LAK on r²SCAN geometries gives BN in the cubic F-43m structure with 1.56% of the N atoms replaced by O (1.3×10²¹ cm⁻³) (regularly spaced neutral dopants, constrained to the pristine r2SCAN cell, no SO coupling) (remark: not checked against measurements) an EF − EC (rigid-band approximation, undoped host at the same electron concentration) of 0.467 eV and a Fermi-level DOS of the undoped crystal in the rigid-band approximation (RBA) at the same electron density n of 4.5e+21 per eV per cm³.